DFT results

According to DFT-r2SCAN, the Cu Σ3(111) grain boundary has a boundary energy γ of 0.0301 J/m2, a GB expansion eGB of 0.00918 Å and an area-specific resistance (ASR) of 0.029 fΩ m².
According to DFT-r2SCAN, the Σ7 (123) coincidence site lattice (CSL) boundary of molybdenum has a boundary energy γ of 2.02 J/m2 and a GB expansion eGB of 0.261 Å.
At the DFT-r2SCAN level, the (20-21) grain boundary of ruthenium shows a boundary energy γ of 1.014 J/m2, a GB expansion eGB of 0.103 Å and an area-specific resistance (ASR) of 0.479 fΩ m².